TASK on r²SCAN geometries gives SiGe (F-43m) at 6.25% V occupancy of the Si site (1.5×10²¹ V atoms per cm³) (ordered alloy phase, periodic dopants in the neutral charge state, undoped r2SCAN lattice vectors, spin-orbit effects omitted) (remark: not checked against measurements) a centroid of the majority-spin V d resonance in the conduction band, measured from the valence band maximum of 1.31 eV, a bottom of the majority-spin V d level in the conduction band, above the valence band edge of 1.06 eV, a top of the spin-majority V d-derived band in the CB, measured from the VBM of 1.51 eV, an electron filling of the spin-majority V d-derived level in the conduction band of 0.0 % and a vanadium share of the majority-spin V d band in the conduction band of 60 %.

TASK on r²SCAN geometries predicts that hexagonal SiC (4H, P6₃mc) with 1.3×10²¹ V atoms/cm³ occupying 2.78% of the Si positions (periodic supercell, dopant charge state q = 0, k site next to 4 C, undoped r2SCAN cell parameters, site point group C_s, SOC not included) (remark: not checked against measurements; another form is close in energy, and other methods may prefer it) has a centroid of the majority-spin V d resonance in the conduction band, measured from the valence band maximum of 3.04 eV, a bottom of the majority-spin V d level in the conduction band, above the valence band edge of 2.65 eV, a top of the spin-majority V d-derived band in the CB, measured from the VBM of 3.43 eV, an electron filling of the spin-majority V d-derived level in the conduction band of 0.0 % and a vanadium share of the majority-spin V d band in the conduction band of 57 %.